First-principles data

hydroxylated wurtzite ZnO(0001) (5.6 bridging OH/nm²), surface Zn atom (bonded to 3 O, and to S of the adsorbate; 1.3 Å below the adsorbate-free surface's top heavy atom) beside intact adsorbed EtSH, 0.92 nm⁻² coverage / HSE06 ΔSCF on r2SCAN+rVV10 geometries (remark: its lab check passed, but had no case like this; the slab has an unscreened polarization field; the slab's own field lowers the top's lines by roughly 0.2 eV against the substrate's; at best metastable, as a reacted form is lower; a bond of the surface opens) / ΔE_B(Zn 2p3/2) relative to the substrate line 0.46 eV